Computed values

With r2SCAN+rVV10, we obtain for Sr2Pt3AuBi4 (space group #115) a ρ × λ (worst axis) of 39.4 ×10⁻¹⁶ Ω m².
With r2SCAN+rVV10, we obtain for Ba5Sb4 (space group #64) a conduction-band effective mass of 1.80 mₑ.
With r2SCAN meta-GGA, we obtain for Pt5SiBi (space group #123) a mean net atomic charge of Pt from Bader analysis of -0.54 e, a mean net atomic charge of Si from Bader analysis of 1.72 e and a mean net atomic charge of Bi from Bader analysis of 1.00 e.
Calculations on Sc6FeS2 (space group #189) with r2SCAN meta-GGA yield an imaginary dielectric function ε2 (interband only) at 0.5 eV of 55, an imaginary dielectric function ε2 (interband only) at 0.75 eV of 38, an imaginary dielectric function ε2 (interband only) at 1 eV of 27, an imaginary dielectric function ε2 (interband only) at 1.25 eV of 28, an imaginary dielectric function ε2 (interband only) at 1.5 eV of 23 and an imaginary dielectric function ε2 (interband only) at 2 eV of 16.